First-principles data

1. monoclinic HfO2 (P21/c), C on O's site next to Sr on Hf's site, charge -1, spin 1/2, on the O site with 3 Hf at a mean 2.08 Å, about C1 symmetry, nucleus: O with 1 C at 1.47 Å and 3 Hf at 2.19 to 2.24 Å, 1.47 Å from the atom with the most spin: r2SCAN on HSE06 geometries oxygen-17 quadrupole coupling constant (QCC) -7.14 MHz, N↑ − N↓ in the atom's Voronoi cell 0.070 electrons
2. α-alumina, Pb_Al, charge 0, spin 1/2, about C3 symmetry, nucleus: O with 4 Al at 1.81 to 2.01 Å, 4.21 Å from the atom with the most spin, mean of 3 alike: HSE06 (remark: the sign means little, as η is near 1) oxygen-17 quadrupole coupling constant (QCC) -2.23 MHz, asymmetry parameter of the electric-field-gradient (EFG) tensor 0.92
3. baddeleyite (zirconia), (Nb_Zr + Cl_O) complex, charge 0, spin 1, on the O site with 3 Zr at a mean 2.09 Å, about C1 symmetry, nucleus: O with 3 Zr at 2.14 to 2.29 Å and 1 Nb at 2.23 Å, 2.23 Å from the atom with the most spin: r2SCAN on HSE06 geometries oxygen-17 quadrupole coupling constant (QCC) -1.53 MHz, N↑ − N↓ in the atom's Voronoi cell 0.053 electrons
4. magnesium oxide, (Na_Mg + N_O) complex, charge +1, spin 1/2, about Cs symmetry, nucleus: O with 6 Mg at 2.09 to 2.17 Å, 2.7 Å from the atom with the most spin, mean of 2 alike: DD-PBE0 on HSE06 geometries (remark: this charge is never the stable one; the sign means little, as η is near 1) oxygen-17 quadrupole coupling constant (QCC) 0.78 MHz